[r2SCAN] MgCd3S3Se (space group Cm): computed lowest direct bandgap = 1.732 eV
[BLYP] Cs4ZnAs2 (space group R-3m), V_Cs (q = 0) center (4-fold site), 28-atom host supercell, chemical potentials taken from the elemental phases (remark: doubtful: it includes the strain energy of another functional's geometry): formation energy = 1.08 eV
[r2SCAN] Cu2HgGeS4 (space group Fmm2): lattice parameter a = 7.791 Å, b-axis length = 7.794 Å, c = 10.49 Å, ρ_calc = 5.512 g/cm3, average nearest-neighbor distance = 2.304 Å, average distance between Ge and its 4 nearest neighbours = 2.253 Å [lab value: Cu2HgGeS4 (tetragonal, low-temperature modification, I-42m): density 5.5339 g/cm³ (X-ray density)]
[r2SCAN] BaSn3S4 (space group Pm), In substituting for Sn (site 3 of 3), 1 in 12: substitutional energy = 0.30 eV
[r2SCAN] Zr2FeSi2 (space group P4/mbm), (100) facet, film thickness 6.1 Å: average nearest-neighbor distance = 2.434 Å, separation of the film's two opposite outermost atomic planes = 5.098 Å, minimum interatomic distance = 2.239 Å
[r2SCAN] AuIn3SnSb (space group Pmm2) (remark: doubtful): c = 7.391 Å
[r2SCAN] theta-tantalum nitride (space group P-6m2), Ti_Ta center, on 1 of 18 sublattice sites: density of states within about 0.4 eV of the Fermi energy = 0.221 states/eV per atom
[HSE06] Pb4Si4Ge3C5 (space group Imm2): computed E_gap = 0.00 eV
[r2SCAN] Ir2AuZn3 (space group C2/m), Ga substituting for Zn (8-fold site), 1 in 12: density of states within about 0.4 eV of the Fermi energy = 0.200 states/eV per atom
[r2SCAN] CuRu2PtZn (space group C2/c): ρ_calc = 12.86 g/cm3, average nearest-neighbor distance = 2.582 Å, lattice parameter a = 4.613 Å, b-axis length = 13.35 Å, c = 4.755 Å, angle between the a and c axes of the conventional cell = 111.8 °
[PBEsol] AgAuTe (space group C2/m) (remark: without LO-TO splitting): highest Γ-point phonon frequency = 186 1/cm
[LDA] BaZn2SiGeO7 (space group P21/m) (remark: doubtful: it includes the strain energy of another functional's geometry): ΔHf = -2.45 eV atom⁻¹
[SOGGA11] BaIr (space group R-3m), V_Ba (q = 0) center, periodic cell with 28 atoms (remark: doubtful): density of states within about 0.4 eV of the Fermi energy = 1.121 states/eV per atom, total spin moment ms of the cell = 3.746 μ_B
[PBEsol] CASN (space group P21), (100) facet, film thickness 4.9 Å: ionization potential = 3.43 eV
[HSE06] CaSn2Se3 (space group C2/m), Cu_Ca center, on 1 of 5 sublattice sites: computed largest gap near EF = 0.761 eV, computed electronic gap between occupied and empty levels = 0.000 eV
[r2SCAN] CrAl (space group Fd-3m), Cr_Al (q = 0) center, periodic cell with 32 atoms (remark: doubtful): computed largest gap near EF = 0.385 eV, computed electronic gap between occupied and empty levels = 0.385 eV